Ta2O5 (space group Pmmn) by MACE-MPA-0+D3(BJ) (machine-learned potential) => formation energy -3.02 eV per atom; vs measured: Ta2O5 (phase not stated): formation enthalpy -2027 kJ/mol, or -3.0014 eV/atom
Hf2Zr3O10 (space group R-3m), +3% biaxial strain parallel to (11-20), zero out-of-plane strain by PBE => mean distance to the nearest neighbour 2.234 Å, shortest distance from O to its first shell of neighbours 2.227 Å, longest distance from O to its first shell of neighbours 2.305 Å